Calculated properties

r2SCAN+rVV10 predicts that tetragonal NaHf3Pd5 [P4/nmm] has a ρ_calc of 10.84 g/cm3, a formation energy ΔE_cp relative to the most competing phases of 52 meV/atom, a cohesive energy of 5.48 eV/atom and a total density of states (TDOS) at E_F of 0.52 per eV per atom.

r2SCAN+rVV10 predicts that cubic LaThRu2 [Pm-3m] has a ρ_calc of 10.72 g/cm3, a cohesive energy of 6.23 eV/atom and a total density of states (TDOS) at E_F of 0.58 per eV per atom.

DFT (r2SCAN) predicts that rhombohedral Bi2MgTiO6 [R3] has a ρ_calc of 7.72 g/cm3, a formation energy ΔE_cp relative to the most competing phases of 14 meV/atom and a cohesive energy of 5.05 eV/atom.

DFT (r2SCAN) gives BaZrSi3O9 [P-6c2] a ρ_calc of 3.78 g/cm3, a formation energy ΔE_cp relative to the most competing phases of -10 meV/atom and a cohesive energy of 6.67 eV/atom. Experiment gives BaZrSi3O9 (P-6c2) a density of 3.82 g/cm³ (bazirite, natural mineral).

DFT (r2SCAN) gives trigonal Li2EuS2 [P-3m1] a ρ_calc of 3.87 g/cm3, a formation energy ΔE_cp relative to the most competing phases of 27 meV/atom and a cohesive energy of 4.11 eV/atom.

r2SCAN+D4 gives monoclinic YGeCl5 [P21/m] a ρ_calc of 2.92 g/cm3 and a formation energy ΔE_cp relative to the most competing phases of 32 meV/atom.

DFT (r2SCAN) gives rhombohedral RuSi37 [R3] a ρ_calc of 2.48 g/cm3, a formation energy ΔE_cp relative to the most competing phases of 70 meV/atom and a cohesive energy of 4.69 eV/atom.

DFT (r2SCAN) gives orthorhombic Mn3Fe6Ga3Ge2 [Cmcm] a ρ_calc of 7.46 g/cm3, a formation energy ΔE_cp relative to the most competing phases of 108 meV/atom, a cohesive energy of 3.90 eV/atom and a total density of states (TDOS) at E_F of 0.46 per eV per atom.

r2SCAN+D4 predicts that tetragonal ThNF [P4/nmm] has a ρ_calc of 9.07 g/cm3.

DFT (r2SCAN) predicts that tetragonal DyMo2Ga4 [I4/mmm] has a ρ_calc of 8.98 g/cm3, a formation energy ΔE_cp relative to the most competing phases of 24 meV/atom and a total density of states (TDOS) at E_F of 0.46 per eV per atom.

DFT (r2SCAN) predicts that orthorhombic MgPtCu [Pnma] has a ρ_calc of 10.86 g/cm3, a cohesive energy of 4.25 eV/atom and a total density of states (TDOS) at E_F of 0.326 per eV per atom.

DFT (r2SCAN) predicts that orthorhombic CoB [Cmcm] has a ρ_calc of 7.60 g/cm3, a formation energy ΔE_cp relative to the most competing phases of 20 meV/atom, a cohesive energy of 5.73 eV/atom and a total density of states (TDOS) at E_F of 0.31 per eV per atom. Experiment gives CoB (Pnma) a density of 7.25 g/cm³ (291 K).

r2SCAN+rVV10 predicts that wurtzite AlSb [P63mc] has a ρ_calc of 4.23 g/cm3, a formation energy ΔE_cp relative to the most competing phases of 8 meV/atom and a cohesive energy of 3.50 eV/atom. As measured, AlSb (F-43m) has a cohesive energy of 652 kJ/mol (heats of formation). As measured, AlSb (cubic, F-43m) has a density of 4.26 g/cm³ (298 K).

DFT (r2SCAN) predicts that rhombohedral Y3ScO6 [R-3] has a ρ_calc of 4.80 g/cm3, a formation energy ΔE_cp relative to the most competing phases of -5 meV/atom and a cohesive energy of 7.22 eV/atom.

DFT (PBEsol) gives BaTa2O3(AsO4)2 [R32] a ρ_calc of 5.86 g/cm3.

DFT (r2SCAN) gives orthorhombic BaRuGe [Cmcm] a ρ_calc of 5.54 g/cm3, a formation energy ΔE_cp relative to the most competing phases of 16 meV/atom, a cohesive energy of 4.57 eV/atom and a total density of states (TDOS) at E_F of 0.38 per eV per atom.

DFT (r2SCAN) predicts that tetragonal NaCa2PdH5 [I4/mcm] has a ρ_calc of 3.04 g/cm3, a formation energy ΔE_cp relative to the most competing phases of 32 meV/atom and a cohesive energy of 2.87 eV/atom.

r2SCAN+rVV10 predicts that trigonal Cs2LiRhI6 [P-3m1] has a ρ_calc of 5.01 g/cm3, a formation energy ΔE_cp relative to the most competing phases of 0 meV/atom and a cohesive energy of 2.91 eV/atom.

r2SCAN+rVV10 gives hexagonal HfAs [P-6m2] a ρ_calc of 10.61 g/cm3, a formation energy ΔE_cp relative to the most competing phases of 128 meV/atom, a cohesive energy of 5.92 eV/atom and a total density of states (TDOS) at E_F of 0.28 per eV per atom.

r2SCAN+rVV10 gives monoclinic PbBr3 [P21/c] a ρ_calc of 5.78 g/cm3, a formation energy ΔE_cp relative to the most competing phases of 49 meV/atom and a cohesive energy of 2.63 eV/atom.

DFT (r2SCAN) predicts that rhombohedral Ti4Ni2P5 [R-3m] has a ρ_calc of 4.81 g/cm3, a formation energy ΔE_cp relative to the most competing phases of 6 meV/atom, a cohesive energy of 5.20 eV/atom and a total density of states (TDOS) at E_F of 0.30 per eV per atom.

DFT (PBEsol) gives cubic BaNiAs [P213] a ρ_calc of 6.68 g/cm3 and a total density of states (TDOS) at E_F of 0.47 per eV per atom.

DFT (r2SCAN) predicts that W8Si16H [Pmm2] (no spin) has a ρ_calc of 9.80 g/cm3, a cohesive energy of 5.86 eV/atom and a total density of states (TDOS) at E_F of 0.156 per eV per atom.

DFT (r2SCAN) gives hexagonal Mg2NiSi [P63/mmc] a ρ_calc of 3.60 g/cm3, a cohesive energy of 3.46 eV/atom and a total density of states (TDOS) at E_F of 0.356 per eV per atom.